formula; method; shortest bond between an Mo atom of the adsorbate and an Mo atom of the surface [Å]; smallest bond length between O of the adsorbate and Mo of the surface [Å]; largest Mo-O bond length inside the adsorbate [Å]; intra-adsorbate O–H bond length [Å]
adsorbed MoO(OH) on Mo(111); rev-vdW-DF2; 2.53; 2.07; 2.06; 0.97